Within DFT (r2SCAN), Ag ((111) in-plane biaxial strain of -1.5%) (remark: doubtful: the k-mesh, or the interpolation on it, may be too coarse) is found to have a lattice constant a of 4.080 Å, a density of 10.55 g/cm³, a longest distance from Ag to its first shell of neighbours of 2.911 Å and a strain normal to the (111) plane of 1.203 %. Experimentally, unstrained Ag (Fm-3m) has a = 4.08 Å and a density of 10.49 g/cm³ (>99% pure).
AgBiOSe (P4/nmm) was studied in DFT (PBEsol), where its electron effective mass equals 0.15 electron masses.